First-principles data

rev-vdW-DF2 run on Si(001)-2×1 with adsorbed H on all spectator sites, band of the antisymmetric Si-H stretch of SiH3 bonded to Ge (2 modes per cell) at the reacting site after the step SiH3CH3(g) → SiH3* + CH3* (at the two atoms of one dimer (bare Ge and bare Ge)), computational cell 2.4 nm² in area (remark: the product may have lower forms) finished: harmonic wavenumber (intensity-weighted mean) = 2145 cm-1